DFT results

## YPt2Al (P63/mmc)
r²SCAN+SOC results
energy of formation: -1.24 eV per atom

## Pt2CoAl3 (P4/mmm)
PET-OMat-S (machine-learned potential) results
energy of formation: -0.82 eV per atom

## BaNb4O6 (P4/mmm)
WC results
energy of formation: -2.61 eV per atom

## Ir3RuO8 (R-3)
SevenNet-0 (machine-learned potential) results
energy of formation: -0.78 eV per atom

## SiGe2C (P3m1)
r²SCAN+rVV10 results
energy of formation: 0.98 eV per atom

## InAl4PSb4 (I-4)
SCAN+rVV10 results
energy of formation: -0.26 eV per atom

## AuNiS2 (P63/mmc)
optPBE-vdW results
remark: doubtful: it includes the strain energy of another functional's geometry
energy of formation: -0.32 eV per atom

## Hf2Zr4FeSn2 (Amm2)
DFT (PBEsol) results
energy of formation: -0.41 eV per atom

## CsAu2As (Cmcm)
SCAN results
remark: doubtful: it includes the strain energy of another functional's geometry
energy of formation: -0.51 eV per atom

## FeTe3 (P21/m)
PET-OMat-S (machine-learned potential) results
remark: doubtful: it includes the strain energy of another functional's geometry
energy of formation: 0.04 eV per atom

## B2 MgLa
BLYP results
energy of formation: -0.12 eV per atom
measured: formation enthalpy = -4.3 kcal/mol, or -0.0932 eV/atom (298 K)

## Pb2BiI (R-3m)
DFT-LDA results
energy of formation: -0.32 eV per atom

## CoAuCuBi3 (P-3m1)
DFT (PBEsol) results
energy of formation: 0.08 eV per atom

## FeGe4O4 (Ibam)
DFT-LDA results
remark: doubtful: it includes the strain energy of another functional's geometry
energy of formation: -0.92 eV per atom

## RuAl5 (P-3m1)
MACE-MPA-0 (machine-learned potential) results
energy of formation: -0.16 eV per atom

## As2S2Te (I4/mmm)
r2SCAN meta-GGA results
energy of formation: 0.31 eV per atom